DFT results

Si incorporated on the B sublattice (Si_B) (site 3 of 5) in trigonal AlB5N6 (P3m1) (x_Si = 20%) was studied in LC-ωPBE (remark: doubtful), where its total spin moment m_s of the cell equals 0.056 Bohr magnetons and its largest atomic spin magnetic moment equals 0.009 Bohr magnetons.
rhombohedral BaMgAuAg(11-20) surface (R3m) (7.1 Å thin film) was studied in HSE (remark: doubtful: it includes the strain energy of another functional's geometry), where its surface energy σ equals 0.61 J m⁻².
orthorhombic ScMo2Al2In2 (Imm2) was studied in GGA-PBEsol, where its formation energy from the elements equals -0.13 eV per atom.
Co incorporated on the Al sublattice (Co_Al) in tetragonal AgAlTe2 (I-42d) (1 of 8 replaced) was studied in DD-RSH-CAM, where its total spin moment m_s of the cell equals 2 Bohr magnetons and its largest atomic spin magnetic moment equals 2.712 Bohr magnetons.
Within r²SCAN+D3(BJ)-ATM, a neutral Cd monovacancy (V_Cd) (site 3 of 3) in triclinic Cd3Hg3S5Se (P1) (supercell size: 36 atoms, reference: pure elements) is found to have an E_form of 4.05 eV.
Within SOGGA, Hg substituting for In in Y5Ag2In (I4/mcm) (1 in 4) is found to have an average DOS within approximately ±0.4 eV of the Fermi level of 1.283 states/eV per atom.
tetragonal Zr5Cu2Al (I4/mmm) was studied in GGA-PBEsol, where its frequency of the lowest Γ-point optical mode (negative values denote imaginary frequencies) equals 88.56 cm-1.
Within r²SCAN, Cr incorporated on the Mn sublattice (Cr_Mn) in β-Mn3Al9Si (1 of 6 replaced) (remark: doubtful: the moment doesn't fit the electron count, so bands are partly filled on this k-mesh) is found to have a calculated electronic gap between occupied and empty levels of 0.000 eV.
monoclinic Ti6CoCu5(001) surface (C2/m) (18.9 Å thin film) was studied in DFT-LDA (remark: doubtful: it includes the strain energy of another functional's geometry), where its surface energy σ equals 2.32 J m⁻².
Within GGA-PBEsol, tetragonal IrRh4Al5 (P4/mmm) is found to have an elastic tensor component C33 of 341.1 GPa, an elastic tensor component C44 of 121.7 GPa, a Poisson's ratio (Hill) of 0.285, a polycrystalline longitudinal sound velocity of 6.269 km/s, a transverse wave speed c_T in a polycrystalline solid of 3.435 km/s and a Θ_D (elastic) of 482.9 K.
Within vdW-DF-cx, Mo incorporated on the Nb sublattice (Mo_Nb) in WC-type NbN (P-6m2) (x_Mo = 5.56%) is found to have an average DOS within approximately ±0.4 eV of the Fermi level of 0.105 states/eV per atom.
monoclinic SrPt2As2(010) surface (P2_1/c) (8.9 Å thin film) was studied in GGA-PBEsol (remark: doubtful: the cells may differ in a second way, such as a distortion that only some of them made, so their differences needn't come from the stated change), where its E_vac − E_F equals 3.98 eV.